DFT results

r2SCAN gives the V_{Al}-Y_{Al} complex in alpha-Al2O3 (charge state -3) a Bader charge of Al (one atom 0.9 Å from the defect's centre) of 2.51 e, a Bader charge of O (one atom 1.1 Å from the defect's centre) of -1.62 e, a Bader charge of O (one atom 1.8 Å from the defect's centre) of -1.67 e, a Bader charge of O (one atom 2.0 Å from the defect's centre) of -1.67 e, a Bader charge of O (one atom 2.2 Å from the defect's centre) of -1.67 e and a Bader charge of O (one atom 2.4 Å from the defect's centre) of -1.67 e.